Task: estimate the DFT (r2SCAN) result for an O atom (bonded to 1 In and 2 Ga at 1.81 to 2.38 Å) in InGaZnO4 in the amorphous state (non-defective cell, melt-quench realization 2) (remark: such values missed their lab check; a learned potential made the glass).
Answer: ¹⁷O quadrupole coupling constant (C_Q) 5.19 MHz and electric field gradient asymmetry parameter 0.64